- monoclinic hafnium oxide, Ir interstitial (Ir_{i}), net spin 0 μB at charge +1 and 1 μB at charge 0: HISS + one-dimensional multiphonon theory with HSE06 coupling (remark: one charge is never the lowest (negative U); the carrier changes its orbital on the way; from an extrapolated curve; near or past the s-wave limit, so it only shows fast capture; such values missed their lab check badly, and real capture can be far faster) direct multiphonon capture cross-section at 300 K (electron capture at charge +1) 4.4e-15 cm²